Calculated properties

LaY7O12 in I212121, La and Y on each other's sites, charge: 0
functional: DFT (r2SCAN)
antisite pair formation energy (nearby sites): -0.05 eV

Hg2ZnSe3 in Cc, Hg and Zn on each other's sites, charge: 0
functional: r²SCAN+rVV10
antisite pair formation energy (nearby sites): 0.06 eV

Ba3CaO6Rh in No. 167, barium–calcium anti-site defect pair, charge: 0
functional: DFT (r2SCAN)
antisite pair formation energy (nearby sites): 2.12 eV

orthorhombic AlO3Y, aluminum–yttrium anti-site defect pair, charge: 0
functional: DFT (r2SCAN)
antisite pair formation energy (nearby sites): 4.91 eV

Cu3Au-type Ir3V, iridium–vanadium anti-site defect pair, charge: 0
functional: DFT (r2SCAN)
antisite pair formation energy (nearby sites): 2.17 eV

Ba6In5N in No. 167, barium–indium anti-site defect pair, charge: 0
functional: DFT (r2SCAN)
antisite pair formation energy (nearby sites): 2.02 eV

Rh2Zn11 in I-43m, Rh and Zn on each other's sites, charge: 0
functional: DFT (r2SCAN)
antisite pair formation energy (nearby sites): 0.24 eV

In2Mo3O12 in No. 60, indium–molybdenum anti-site defect pair, charge: 0
functional: DFT (r2SCAN)
antisite pair formation energy (nearby sites): 4.96 eV

Ta3W in No. 71, tantalum–tungsten anti-site defect pair, charge: 0
functional: DFT (r2SCAN)
antisite pair formation energy (nearby sites): 0.11 eV

Al11O15N in P1, N and O on each other's sites, charge: 0
functional: DFT (r2SCAN)
antisite pair formation energy (nearby sites): -0.17 eV

Ag2Ti4O9 in C2/m, Ag and Ti on each other's sites, charge: 0
functional: DFT (r2SCAN)
remark: ends as another defect, in which an exchanged atom lies far from the site that it was given
antisite pair formation energy (nearby sites): 1.41 eV

SnGeTe2 in Pm, Ge and Sn on each other's sites, charge: 0
functional: r²SCAN+rVV10
antisite pair formation energy (nearby sites): -0.09 eV

Heusler AlNbRu2, aluminum–niobium anti-site defect pair, charge: 0
functional: DFT (r2SCAN)
antisite pair formation energy (nearby sites): 1.15 eV

iridarsenite (As2Ir) in No. 14, arsenic–iridium anti-site defect pair, charge: 0
functional: DFT (r2SCAN)
antisite pair formation energy (nearby sites): 5.14 eV

C15 TaV2, tantalum–vanadium anti-site defect pair, charge: 0
functional: DFT (r2SCAN)
antisite pair formation energy (nearby sites): 1.18 eV

Y2Pd2In in P4/mbm, In and Pd on each other's sites, charge: 0
functional: DFT (r2SCAN)
antisite pair formation energy (nearby sites): 1.46 eV

CuNaO in No. 139, copper–sodium anti-site defect pair, charge: 0
functional: DFT (r2SCAN)
antisite pair formation energy (nearby sites): 1.64 eV

PtSiSr in No. 198, platinum–silicon anti-site defect pair, charge: 0
functional: DFT (r2SCAN)
antisite pair formation energy (nearby sites): 2.38 eV

La3Ni in No. 62, lanthanum–nickel anti-site defect pair, charge: 0
functional: DFT (r2SCAN)
antisite pair formation energy (nearby sites): 2.96 eV

IrS2 in No. 62, iridium–sulfur anti-site defect pair, charge: 0
functional: DFT (r2SCAN)
antisite pair formation energy (nearby sites): 4.39 eV

Al2B2Co5Ga in No. 127, aluminum–gallium anti-site defect pair, charge: 0
functional: DFT (r2SCAN)
antisite pair formation energy (nearby sites): 0.62 eV

Y3Sn4 in Cmcm, Sn and Y on each other's sites, charge: 0
functional: DFT (r2SCAN)
antisite pair formation energy (nearby sites): 2.46 eV

Mn7Co in Im-3m, Co and Mn on each other's sites, charge: 0
functional: DFT (r2SCAN)
antisite pair formation energy (nearby sites): -0.50 eV

C3Mn7 in No. 62, carbon–manganese anti-site defect pair, charge: 0
functional: DFT (r2SCAN)
remark: ends as another defect, in which an exchanged atom lies far from the site that it was given
antisite pair formation energy (nearby sites): 3.79 eV

pyrochlore La2O7Zr2, lanthanum–zirconium anti-site defect pair, charge: 0
functional: DFT (r2SCAN)
antisite pair formation energy (nearby sites): 2.30 eV

ZnGeO3 in Pnma, Ge and Zn on each other's sites, charge: 0
functional: DFT (r2SCAN)
antisite pair formation energy (nearby sites): 1.17 eV

La4MgIr in F-43m, La and Mg on each other's sites, charge: 0
functional: DFT (r2SCAN)
antisite pair formation energy (nearby sites): 0.79 eV

Ca5Ir3O12 in No. 189, calcium–iridium anti-site defect pair, charge: 0
functional: DFT (r2SCAN)
antisite pair formation energy (nearby sites): 3.02 eV

CGaMn3 in No. 221, gallium–manganese anti-site defect pair, charge: 0
functional: DFT (r2SCAN)
antisite pair formation energy (nearby sites): 1.81 eV

Fe4O11Sr4 in No. 65, iron–strontium anti-site defect pair, charge: 0
functional: r²SCAN+U
antisite pair formation energy (nearby sites): 3.94 eV

RbSn2Cl5 in I4/mcm, Rb and Sn on each other's sites, charge: 0
functional: r²SCAN+rVV10
antisite pair formation energy (nearby sites): 0.41 eV

Nb5Te4 in No. 87, niobium–tellurium anti-site defect pair, charge: 0
functional: DFT (r2SCAN)
remark: ends as another defect, in which an exchanged atom lies far from the site that it was given
antisite pair formation energy (nearby sites): 2.74 eV